## interstitial O near the interface of Al2O3 on cation-terminated In0.5Ga0.5As(001), 5.8 Å into the amorphous Al2O3 from interface 1, the upper cation-terminated (001) face of In0.5Ga0.5As against Al2O3, bonded to 2 Al + 1 O at charge 0, bonded to 3 Al at charge -2
DFT-r2SCAN results
remark: one site in one model; one charge is only metastable; includes a wider rearrangement of the stack; not converged with the cell's size; the same calculation in HSE06 missed its lab check
Fermi level position above the In0.5Ga0.5As VBM where the stable charge state changes between 0 and -2: -1.18 eV